amorphous InGaZnO4, O atom (bonded to 1 In, 1 Ga and 3 Zn; 3.21 Å from the defect) at an O vacancy holding two H (charge +2; as one H on metal and a hydroxyl; the missing O was bonded to 1 Ga and 3 Zn; nearest metals Zn at 1.8 Å, Zn at 1.9 Å, Zn at 2.7 Å, Ga at 3.1 Å and In at 3.4 Å) by LAK on r2SCAN geometries (remark: such values missed their lab check; a learned potential made the glass) → NQCC C_Q for ¹⁷O -2.73 MHz